Calculations on an F atom (in F5W; bonded to W; one of 2 alike) of reacted WF6 (split into F5OW (with O from the slab, on Hf) and F (on Hf)) on pristine (001) facet of m-HfO$_2$ (surface coverage 0.95 nm⁻²) with r²SCAN+rVV10 (remark: the surface is metastable, as it has a lower form; other products may be lower) yield a length of the F–W bond of 1.83 Å and a height along the surface normal, measured from the adsorbate-free slab's topmost heavy atom of 3.0 Å.
With r²SCAN+rVV10, we obtain for an F atom (bonded to W, and to Al of the surface; one of 3 alike) of intact adsorbed WF6 on bare (10$\bar{1}$0) face of AlN (surface coverage 1.08 nm⁻²) (remark: partly dissociated, with a bond stretched by over 18%; at best metastable, as a reacted form is lower) a length of the F–W bond of 2.20 Å, a d(F–Al_surf) of 1.82 Å and a height along the surface normal, measured from the adsorbate-free slab's topmost heavy atom of 1.5 Å.
Calculations on an F atom (bonded to W; one of 2 alike) of intact adsorbed WF6 on bare (100) face of MgO (surface coverage 0.71 nm⁻²) with r²SCAN+rVV10 (remark: a bond of the surface opens) yield a length of the F–W bond of 1.86 Å and a height along the surface normal, measured from the adsorbate-free slab's topmost heavy atom of 3.9 Å.
With r²SCAN+rVV10, we obtain for an F atom (in F3W; bonded to W) of the adsorbed product of the step WF4* → WF3* + F* (earlier: WF6 dissociates at its bond to F, then the fragment gives F to the face) on clean Mo(110) surface (surface coverage 0.89 nm⁻²) (remark: the product may have lower forms) a length of the F–W bond of 1.90 Å and a height along the surface normal, measured from the adsorbate-free slab's topmost heavy atom of 3.9 Å.